Calculated properties

Q: What does r2SCAN meta-GGA give for PdSn on CdS(000-1)?
A: The interface energy is 0.90 J/m².

Task: estimate the HSE06 hybrid DFT result for a γ-AgI (100)/chalcopyrite AgInTe$_2$ (001) junction, fit 2 (remark: not checked against measurements).
Answer: valence offset (film less substrate) -0.37 eV and conduction offset (film less substrate) 1.10 eV

Q: What does r2SCAN+rVV10 with HSE06 band edges give for a hexagonal ZnO (10$\bar{1}$0)/zircon-type YVO$_4$ (110) junction?
A: The valence offset (film less substrate) is 1.05 eV and the conduction offset (film less substrate) is -0.88 eV.

Task: estimate the HSE06 hybrid DFT result for a tetragonal CuInS$_2$ (103)/tetragonal CuAlS$_2$ (103) junction (remark: not checked against measurements).
Answer: valence offset (film less substrate) 0.28 eV and conduction offset (film less substrate) -1.65 eV

Q: What does r2SCAN with HSE06 band edges give for CdZnTe$_2$ (001) covered by Ba (remark: this method failed a lab check: a barrier's change between two contacts on one III–V crystal; this method failed a lab check: a barrier's change between two nitrides or other such compounds on Si or Ge)?
A: The electron barrier is -0.13 eV and the hole barrier is 1.60 eV.

Task: estimate the r2SCAN+rVV10 result for the La (001)/WSi-terminated W$_5$Si$_3$ (110) interface.
Answer: spacing 2.16 Å

Task: estimate the r2SCAN+rVV10 with HSE06 band edges result for a bilayer with MoSi$_2$N$_4$ on top of MgAl$_2$Se$_4$ (remark: this method failed a lab check: barrier for holes).
Answer: hole barrier from the lower sheet into the upper 0.646 eV

Task: estimate the r2SCAN+rVV10 result for trigonal ZrTe$_2$ (0001) on anti-Ruddlesden-Popper Ca$_4$P$_2$O (101).
Answer: shortest distance across 2.99 Å and interface dipole 1.90 eV